DFT results

| crystal | symmetry | system | functional | remark | result |
|---|---|---|---|---|---|
| 4H-SiC | P63mc | C on Si's site next to S on C's site, 4H polytype, charge +1, spin 1/2, on the hexagonal site of C and the quasi-cubic site of Si, about Cs symmetry, nucleus: Si with 4 C at 1.87 to 1.90 Å, 2.63 Å from the atom with the most spin | r2SCAN on HSE06 geometries | - | atomic spin population (Voronoi partitioning) 0.027 electrons |
| disilicon dinitride oxide | Cmc2<sub>1</sub>, orthorhombic | (Al<sub>Si</sub>–B<sub>Si</sub>) defect complex, charge 0, spin 1, about C1 symmetry, nucleus: Si with 1 O at 1.62 Å and 3 N at 1.66 to 1.82 Å, 3.23 Å from the atom with the most spin | PBEsol on HSE06 geometries | - | atomic spin population (Voronoi partitioning) -0.005 electrons |
| indium gallium zinc oxide InGaZnO4 | P2/m | substitutional Tc on the Ga site, Ga and Zn ordered in rows, charge +1, spin 3/2, about Cs symmetry, nucleus: In with 6 O at 2.13 to 2.23 Å, 3.66 Å from the atom with the most spin, mean of 2 alike | DD-PBE0 on HSE06 geometries | - | atomic spin population (Voronoi partitioning) 0.004 electrons |
| monoclinic gallia | - | (C<sub>O</sub>–Li<sub>i</sub>) defect complex, charge 0, spin 1/2, on the O site with 4 Ga at a mean 2.01 Å, about C1 symmetry, nucleus: Ga with 3 O at 1.82 to 1.94 Å, 1 C at 1.92 Å and 1 Li at 2.33 Å, 1.92 Å from the atom with the most spin | DD-PBE0 on HSE06 geometries | this charge is never the stable one | atomic spin population (Voronoi partitioning) 0.006 electrons |
| 3C-gallium(III) phosphide | - | (Cd<sub>Ga</sub>–Zn<sub>Ga</sub>) defect complex, charge -1, spin 1/2, about Cs symmetry, nucleus: P with 3 Ga at 2.33 to 2.35 Å and 1 Cd at 2.51 Å, 4.07 Å from the atom with the most spin | r2SCAN on HSE06 geometries | - | atomic spin population (Voronoi partitioning) 0.082 electrons |
| tetragonal strontium titanium oxide | - | Co<sub>Ti</sub> center, charge 0, spin 1/2, about C1 symmetry, nucleus: Co with 6 O at 1.82 to 1.95 Å, part of the defect and with the most spin | HSE06 | some of the distortion may be the host's own | atomic spin population (Voronoi partitioning) 1.015 electrons; site-projected net spin of s character (PAW sphere) 0.005 electrons; p-orbital spin population in the atom's PAW sphere 0.011 electrons; d-orbital spin population in the atom's PAW sphere 0.992 electrons |
| hafnium zirconate | Pc, monoclinic | (Mg<sub>Hf</sub>–W<sub>Hf</sub>) defect complex, polar orthorhombic phase, Hf and Zr in alternate (001) planes, charge -2, spin 1, about C1 symmetry, nucleus: W with 7 O at 2.02 to 2.29 Å, part of the defect and with the most spin | HSE06 | - | atomic spin population (Voronoi partitioning) 1.518 electrons; site-projected net spin of s character (PAW sphere) 0.071 electrons; p-orbital spin population in the atom's PAW sphere 0.005 electrons; d-orbital spin population in the atom's PAW sphere 1.453 electrons; f-orbital spin population in the atom's PAW sphere 0.001 electrons |
| HfSiO4 | I41/amd | Si on Hf's site next to Y on Hf's site, charge -2, spin 1/2, about C1 symmetry, nucleus: Y with 8 O at 2.18 to 2.39 Å, part of the defect, 3.2 Å from the atom with the most spin | r2SCAN on HSE06 geometries | - | atomic spin population (Voronoi partitioning) 0.000 electrons |